Simulation summary

O in place of N at the 180° domain wall on (11-20) in wurtzite GaN, the armchair inversion boundary, charge +1, one defect per 114 Å² of wall, wall moving held flat
functional: r2SCAN+rVV10
remark: not checked against measurements
E<sub>b</sub> of the pristine domain wall (same wall area): 2.263 eV

F on the O site at the 180° domain boundary on the (21-30) plane in wurtzite ZnO, stepped IDB* (a kink each 2½ cells), propagating through movement of those kinks, net defect charge +1, one defect in each 89 Å² of wall
functional: r2SCAN+rVV10
remark: not checked against measurements
E<sub>b</sub> of the pristine domain wall (same wall area): 0.491 eV